PBEsol run on HfPdAgIn (space group F-43m), Si substituting for In, 1 in 8 finished: density of states within about 0.4 eV of the Fermi energy = 0.365 states/eV per atom
r2SCAN+SOC run on IrO2 (iridium oxide) (space group P42/mnm), Li_Ir, 1 out of 8 finished: density of states within about 0.4 eV of the Fermi energy = 0.439 states/eV per atom
BLYP run on anti-CdI2-type dititanium oxide, P_O, 1 out of 9 finished: density of states within about 0.4 eV of the Fermi energy = 0.529 states/eV per atom
PBEsol run on TaMnPd6 (space group P4/mmm), Hf substituting for Ta, 1 in 4 finished: density of states within about 0.4 eV of the Fermi energy = 0.516 states/eV per atom, near-EF spin polarization = 22.14 %, net spin magnetization integrated over the cell = 17.68 Bohr magnetons, max. atomic spin moment ms = 4.036 Bohr magnetons